DFT results

RbCuSe (P63/mmc) by hybrid DFT (HSE06) => computed band gap 1.28 eV
SrBi2ZrO6 (R3), under an applied pressure of 4 GPa by HSE12s => computed band gap 4.26 eV
Li2SnF6 (P-31m) by r²SCAN+D3(BJ)-ATM => computed band gap 6.35 eV
Be2Si2P3Sb (C2) by hybrid DFT (HSE06) => computed band gap 1.40 eV
CaV2O6 (C2/m), -4.5% biaxial strain in the (001) plane, other dimensions held by TASK => computed band gap 3.65 eV
Pb4SSe2Te (R3m), under an applied pressure of 1.5 GPa by DFT-PBEsol => computed band gap 0.21 eV
CdCu2SiSe4 (I-42m) by HISS => computed band gap 2.09 eV
Au2Al3 (P-3m1), at the lattice parameters of Pt2Al3 by hybrid DFT (HSE06) => computed band gap 0.00 eV